1. tetragonal ZnSnAs2(110) on tetragonal InGaP2(112) [zincblende (110)], lattice match 3: r2SCAN+rVV10 (remark: not checked against measurements) valence offset (film less substrate) 0.44 eV, conduction offset (film less substrate) -0.66 eV
2. ScSi/Si(111), with segregated Ti: r2SCAN with HSE06 band edges (remark: this method failed its lab check) electron barrier 0.39 eV, hole barrier 0.73 eV
3. Cmcm Fe3Al2Si4(010) on P-4m2 CdZnTe2(112) [zincblende (110)]: r2SCAN+rVV10 (remark: this method failed a lab check: work of separation) work of separation 1.28 J/m²
4. BaTiO3/PbSnO3 interface, strained to BaTiO3 (001): a dielectric-dependent hybrid+SOC (remark: this method failed a lab check: barrier for electrons) electron barrier from the first layer into the second 0.205 eV
5. ScZn12/ZnO(10-10): r2SCAN meta-GGA interface energy -0.26 J/m²
6. rhombohedral GaBO3(10-11) on hexagonal Na3P(10-10): r2SCAN+rVV10 with HSE06 band edges valence offset (film less substrate) -4.47 eV, conduction offset (film less substrate) 0.68 eV
7. Ga0.1875Al0.8125As/Ga0.8125In0.1875As interface, strained to GaAs (001): HSE06+SOC electron barrier from the first layer into the second -0.388 eV, hole barrier from the first layer into the second -0.545 eV, theoretical first layer's gap 1.967 eV, theoretical second layer's gap 1.035 eV
8. cubic LaSe(100) grown on orthorhombic BaTiO3(100): r2SCAN+rVV10 (remark: this method failed a lab check: work of separation) work of separation 2.16 J/m²
9. Ga in place of Ge or Si at the interface of Ge on Si0.25Ge0.75(001), 1.59×10¹⁴ per cm²: r2SCAN meta-GGA (remark: the alloy is an ordered stand-in) energy relative to the main interface site (in place of Ge, in the first atomic layer of Ge) 0.01 eV, energy relative to the main interface site (in place of Ge, in the second atomic layer of Ge) 0.00 eV, energy relative to the main interface site (in place of Ge, in the interior of Ge) -0.03 eV
10. B-terminated W2B(001) (CuAl2 structure)–Ir(001) interface: r2SCAN+rVV10 spacing 1.42 Å
11. Au(111) on GaN(10−10) (wurtzite structure): r2SCAN+rVV10 spacing 2.24 Å
12. ZrSiO4(101) (zircon structure)–Ru(0001) interface: r2SCAN+rVV10 (remark: this method failed a lab check: a work of adhesion's change between two substrates) work of separation 1.35 J/m², work of adhesion (at most twice the metal's surface energy) 1.35 J/m², contact angle 126 degrees
13. tetragonal Zr5Te4(100) grown on cubic MgSe2(110): r2SCAN+rVV10 (remark: this method failed a lab check: work of separation) work of separation 1.46 J/m²
14. tetragonal MgGeP2(100) on orthorhombic Ta3N5(110): r2SCAN+rVV10 with HSE06 band edges valence offset (film less substrate) 0.86 eV, conduction offset (film less substrate) 0.71 eV
15. C2/c Ta2O5(100) on P63mc AlN(11-20): r2SCAN+rVV10 with HSE06 band edges valence offset (film less substrate) -0.64 eV, conduction offset (film less substrate) -1.60 eV
16. Gd3Si5/Ge(111): r2SCAN with HSE06 band edges (remark: 4f levels left out) electron barrier 0.12 eV, hole barrier 0.54 eV
17. GaN channel with a P0.9Hf0.1O2.45 dielectric: r2SCAN meta-GGA (remark: a learned potential made the glass) insulator density 2.386 g/cm³, insulator's optical permittivity 2.108
18. GaN/In0.1875Al0.5Ga0.3125N interface, strained to GaN (0001): HSE06+SOC electron barrier from the first layer into the second 0.021 eV, theoretical first layer's gap 3.223 eV, theoretical second layer's gap 3.369 eV
19. orthorhombic Zn2SnO4(100) [spinel (110)] on orthorhombic YF3(010): r2SCAN+rVV10 with HSE06 band edges valence offset (film less substrate) 4.00 eV, conduction offset (film less substrate) -3.50 eV
20. cubic NdMg2(111) grown on cubic NiSi2(110): r2SCAN+rVV10 work of separation 2.79 J/m², shortest distance across 2.59 Å, contact potential -1.44 eV
21. Ge0.625Si0.375/Ge interface, strained to Si0.25Ge0.75 (001): HSE06+SOC electron barrier from the first layer into the second 0.172 eV, hole barrier from the first layer into the second -0.337 eV, theoretical first layer's gap 0.869 eV, theoretical second layer's gap 0.704 eV
22. LiF(110) (rock salt structure)–Ru(0001) interface: r2SCAN+rVV10 with HSE06 band edges electron barrier 6.16 eV
23. hexagonal Ti3AlC2(0001) grown on orthorhombic GdAlO3(110): r2SCAN+rVV10 (remark: this method failed a lab check: work of separation) work of separation 2.43 J/m²
24. hexagonal Ru(10-10) grown on orthorhombic ZrO2(100): r2SCAN+rVV10 (remark: this method failed a lab check: work of separation) work of separation 1.71 J/m²
25. WSi2 on c-BN(110): r2SCAN with HSE06 band edges (remark: this method failed its lab check) electron barrier 3.30 eV, hole barrier 2.48 eV
26. CoSi/Si(110), with segregated Pt: r2SCAN meta-GGA interface energy 0.89 J/m²
27. EuSi2/Si(001): r2SCAN with HSE06 band edges (remark: this method failed its lab check) electron barrier 0.50 eV, hole barrier 0.61 eV
28. Fm-3m HoS(100) on I-42d ZnSnAs2(100): r2SCAN+rVV10 with HSE06 band edges (remark: this method failed a lab check: a barrier's change between two metals on one substrate; 4f levels left out) electron barrier -0.08 eV, hole barrier 0.72 eV
29. Fm-3m YSb(100) on P63/mmc SrAgP(10-14): r2SCAN+rVV10 shortest distance across 2.83 Å, interface dipole 0.94 eV
30. monoclinic CuAl(11-2)/tetragonal CuInS2(101) contact: r2SCAN+rVV10 with HSE06 band edges (remark: this method failed a lab check: a barrier's change between two metals on one substrate) electron barrier 0.06 eV, hole barrier 1.13 eV
31. amorphous SiO2/largely crystalline HfO2 with an oxide layer whose cations are 75% Al and 25% Zr: r2SCAN meta-GGA (remark: a learned potential made the glass) threshold shift 0.137 V, added thickness 2.119 Å, energy per cation from its crystalline oxide 0.393 eV
32. orthorhombic AuSn4(010)/cubic ErAuSn(100) contact: r2SCAN+rVV10 with HSE06 band edges (remark: this method failed a lab check: a barrier's change between two metals on one substrate; 4f levels left out) electron barrier -0.02 eV, hole barrier 0.05 eV